We ran r2SCAN+rVV10 on La₃SnO (P1̄, #2) (remark: metallic, and in good metals electrons carry most of the heat) and found that its bulk over shear modulus is 2.36, its longitudinal sound speed is 3.35 km/s, its transverse sound speed is 1.74 km/s, its mean sound speed is 1.95 km/s, its Debye temperature is 188 K and its minimum lattice thermal conductivity is 0.40 W/(m K).
We ran r2SCAN+rVV10 on TlAlTe₂ (C2/m, #12) and found that its electron density of states mass is 0.38 m_e, its effective density of conduction states at 300 K is 5.8e+18 per cm³, its distance to the next conduction band is 0.78 eV, its hole mass is 0.75 m_e, its hole density of states mass is 0.89 m_e and its effective density of valence states at 300 K is 2.1e+19 per cm³.